DFT results

We ran r2SCAN on InGa3P2Sb2 in C2 and found that its E_form is -0.31 eV/atom.

We ran rev-vdW-DF2 on a Ga_Zn center in tetragonal Ba4ZnIn2 in #139 (1/4 substitution) and found that its density of electronic states g(E) within roughly 0.4 eV on either side of the Fermi level is 0.910 states/eV per atom.

When a Gd_La center in trigonal SrLaIr in #156 (1/9 substitution) is calculated with HSE06, the density of electronic states g(E) within roughly 0.4 eV on either side of the Fermi level is 0.415 states/eV per atom, the spin polarisation in the vicinity of the Fermi level is 1.94 %, the cell spin magnetic moment is 7.238 Bohr magnetons and the largest atomic spin magnetic moment is 7.061 Bohr magnetons.

We ran r2SCAN on monoclinic SnPb5S3Te2Se in #8 and found that its onset energy of strong light absorption (abs. coeff. 10/μm) is 1.557 eV, its reflectance at 589 nm is 52.43 %, its index of refraction at 589 nm is 5.614, its extinction coefficient at 589 nm is 1.860, its index of refraction at 193 nm is 0.991 and its extinction coefficient at 193 nm is 1.577.

When the (11-20) surface of Ti3AgTe6 in R-3 (13.1 Å film) is calculated with N12, the density of electronic states g(E) within roughly 0.2 eV on either side of the Fermi level is 0.538 states/eV per atom.

When the tetragonal CaPtPdGa2 (100) surface in #129 (d_slab = 4.1 Å) is calculated with HSE06 (remark: doubtful: it includes the strain energy of another functional's geometry), the surface energy per unit area is 1.02 J/m^2.

When orthorhombic ordered Mg0.5Zn0.5In2SiN4 in #38 is calculated with PBEsol, the mean atomic volume is 12.8 Å³ per atom.

We ran HSE06 on the tetragonal Ir3PtAl4 (110) surface in #123 (d_slab = 4.1 Å) and found that its density of electronic states g(E) within roughly 0.2 eV on either side of the Fermi level is 0.412 states/eV per atom.

When the tetragonal Co4PdAl5 (110) surface in #123 (d_slab = 4.0 Å) is calculated with r2SCAN (remark: doubtful), the density of electronic states g(E) within roughly 0.2 eV on either side of the Fermi level is 0.932 states/eV per atom.

We ran PBEsol on Fe5Co6Al in Immm and found that its density of electronic states g(E) within roughly 0.4 eV on either side of the Fermi level is 0.777 states/eV per atom, its spin polarisation in the vicinity of the Fermi level is -55.27 %, its arithmetic mean of the Voigt and Reuss shear moduli is 106.2 GPa, its Hill-averaged Young's modulus is 272.8 GPa, its largest atomic spin magnetic moment is 2.769 Bohr magnetons and its polycrystalline Poisson's ratio ν (Hill average) is 0.284.

When a Sb_S center (next to 5 Cd and 1 Sn) in tetragonal Cd3SnS4 in #123 (1/16 substitution) is calculated with r²SCAN-L, the density of electronic states g(E) within roughly 0.4 eV on either side of the Fermi level is 0.128 states/eV per atom.

When the tetragonal YRh2B2C (100) surface in #139 (d_slab = 5.6 Å) is calculated with r2SCAN, the surface energy per unit area is 2.10 J/m^2.